Calculated properties

HSE06 predicts that the (211) La2NbO5 surface [I4/m] (outermost layer O (out of 4 O), subsurface 3 O (out of 4 O) and Nb, from the bulk band edges) has an ionization energy of 7.06 eV.

HSE06 gives the (001) monoclinic lanthanum phosphate surface (outermost layer half a plane of O, subsurface La, from the bulk band edges) an electron affinity of 1.02 eV.

r2SCAN with HSE06 band edges predicts that a Bi monovacancy (VBi) in orthorhombic bismuth metasilicate [Cmc2_1] (remark: further charges may be stable) has a transition level above valence band (+3/+2) of 0.08 eV, a transition level below conduction band (+3/+2) of 3.94 eV, a transition level above valence band (+2/+1) of 0.90 eV, a transition level below conduction band (+2/+1) of 3.12 eV, a transition level above valence band (+1/-3) of 1.22 eV and a transition level below conduction band (+1/-3) of 2.81 eV.

HSE06 predicts that the (110) NaCl-type sodium hydride surface (outermost layer NaH, subsurface NaH, from the bulk band edges) has an electron affinity of 0.23 eV.

r2SCAN gives the (130) surface of Sc3AlO [Cmcm] (ending in Al over 3 Sc) a surface energy of 1.34 J/m².

r2SCAN gives the (11-20) surface of MgZn7O8 [P3m1] (ending in half a plane of Zn4O4 over MgZn3O4) a tensile surface stress averaged over directions of -0.7 N/m.

r2SCAN gives the (011) Cu4P3Se4 surface [P-1] (outermost layer Se, subsurface Cu) a tensile surface stress averaged over directions of 0.1 N/m.

r2SCAN predicts that the (0001) surface of GdCuGe [P63/mmc] (ending in half a plane of Gd over CuGe) has a surface energy of 1.54 J/m².

r2SCAN+U+rVV10 predicts that CuMnBr3 [P2_1/m] has a volume of 24.6 Å³ per atom.

r2SCAN gives Si on Sc's site next to a vacancy of Sc in cubic Sc2O3 [Ia-3] (remark: the host may rearrange around Si_Sc–v_Sc(+2); the host may rearrange around v_Sc(+1)) a binding energy (positive if they attract) (Si_Sc(+1) + v_Sc(+1) → Si_Sc–v_Sc(+2)) of 0.89 eV.

HSE06 gives the (10-5) surface of As2O3 [P21] (ending in O over AsO2, from the bulk band edges) an electron affinity of 2.71 eV.

r2SCAN gives the (001) surface of CuWO4 [P-1] (ending in O over Cu) a surface energy of 0.49 J/m².

DD-RSH-CAM predicts that substitutional N on the S site (NS) in wurtz-stannite Ag2CdGeS4 (position 2a, x/a = 0, y/b = 0.38, z/c = 0.87) has a transition level above valence band (+1/0) of 0.40 eV, a transition level below conduction band (+1/0) of 1.88 eV, a transition level above valence band (0/-1) of 1.06 eV and a transition level below conduction band (0/-1) of 1.21 eV.

HSE06 predicts that the (101) GaAlSb2 surface [I-42d] (outermost layer half a plane of Sb, subsurface Ga, Sb and Al, from the bulk band edges) has an electron affinity of 3.42 eV.

r2SCAN+U predicts that the (001) CaFeO2 surface [P-42_1m] (outermost layer Ca, subsurface 2 O, from the bulk band edges) has an ionization energy of 2.40 eV.

HSE06 gives a Cd monovacancy (VCd) in HgCdTe2 [Pmn2_1] (remark: further charges may be stable) a transition level above valence band (+2/0) of 0.10 eV, a transition level below conduction band (+2/0) of 0.62 eV, a transition level above valence band (0/-2) of 0.41 eV and a transition level below conduction band (0/-2) of 0.31 eV.

r2SCAN with HSE06 band edges predicts that a Sn monovacancy (VSn) in SrSnTeO6 [P312] has a transition level above valence band (-3/-4) of 4.53 eV and a transition level below conduction band (-3/-4) of 0.06 eV.

HSE06 gives substitutional Fe on the Ga site (FeGa) in GaAlTe3 [Cc] a transition level above valence band (0/-1) of 0.23 eV and a transition level below conduction band (0/-1) of 1.18 eV.

r2SCAN with HSE06 band edges gives S vacancy in SrAgSF [P4/nmm] (in the growth that favours it most) (remark: further charges may be stable; The perfect crystal gains by a distortion that a defect or a carrier set off in another calculation, so it is probably unstable at 0 K, and these numbers are for the undistorted form) a formation energy with Fermi level at valence band top (charge +2) of -0.05 eV, a formation energy with Fermi level at valence band top (charge +1) of 0.87 eV and a formation energy with Fermi level at valence band top (charge 0) of 1.79 eV.

r2SCAN predicts that the (001) Y2NiPt3Ge4 surface [P-4m2] (outermost layer Y, subsurface Ge and, on the other side, outermost layer Pt, subsurface 2 Ge) has a mean surface energy of 1.59 J/m² and a mean tensile surface stress averaged over directions of -0.1 N/m.

r2SCAN predicts that the (100) KV4O8 surface [I4/m] (outermost layer half a plane of K, subsurface O) has an outer atoms move out from slab middle (K) of -0.39 Å.

r2SCAN+rVV10 predicts that the (100) KBiP2S7 surface [P2_1/c] (outermost layer S, subsurface S and BiS) has a filled surface states above valence top of 0.19 eV, an empty surface states below conduction bottom of 0.15 eV and a tensile surface stress averaged over directions of 0.2 N/m.

r2SCAN with HSE06 band edges gives a F-on-Se antisite defect (FSe) in lanthanum fluoride selenide (LaSeF) [P6_3/mmc] (under the most favorable growth conditions for the defect) a formation energy with Fermi level at valence band top (charge +1) of -1.08 eV and a formation energy with Fermi level at valence band top (charge 0) of 1.52 eV.

r2SCAN+U gives the (110) alpha-MnMoO4-type chromium vanadate surface (outermost layer O, subsurface O and Cr) a filled surface states above valence top of 0.19 eV and a tensile surface stress averaged over directions of 1.6 N/m.

r2SCAN gives the (010) LaMo2SbO9 surface [C2/c] (outermost layer 2 Sb, subsurface 2 O, 2 O and 6 O, from the bulk band edges) an electron affinity of 2.98 eV.

r2SCAN with HSE06 band edges gives substitutional Sr on the Si site (SrSi) in α-silicon nitride (multiplicity 6, Wyckoff letter c, fractional position 0.08, 0.51, 0) an emission width at 300 K (electron capture at charge -1) of 0.68 eV.

r2SCAN gives the (001) EuAuIn2 surface [Cmcm] (outermost layer half a plane of In, subsurface In and, on the other side, outermost layer half a plane of In, subsurface EuAu) a mean surface energy of 0.91 J/m² and a mean tensile surface stress averaged over directions of 1.1 N/m.

r2SCAN with HSE06 band edges gives substitutional Mg on the Nd site (MgNd) in NdEr3S6 [P2_1/m] (under the most favorable growth conditions for the defect) a formation energy with Fermi level at valence band top (charge +1) of 1.12 eV and a formation energy with Fermi level at valence band top (charge -1) of 2.02 eV.

HSE06 gives Si migration by the interstitial mechanism in ZnSe (zinc-blende, charge 0) (remark: this method missed its lab check) a migration barrier (in all three dimensions) of 0.69 eV.

r2SCAN+rVV10 with HSE06 band edges gives substitutional C on the As site (CAs) in CuPt-ordered In2AsP [R3m] (under the most favorable growth conditions for the defect) a formation energy with Fermi level at valence band top (charge 0) of 2.86 eV and a formation energy with Fermi level at valence band top (charge -1) of 2.88 eV.

r2SCAN gives a self-trapped hole in CuBSe2 [Pna2_1] (remark: no self-trapped carrier was found) a trapping energy of 0.00 eV.

r2SCAN predicts that the (131) Sc6Se5S surface [C2/m] (outermost layer Sc, subsurface Sc4Se5S) has an outer atoms move out from slab middle (Sc) of -0.48 Å.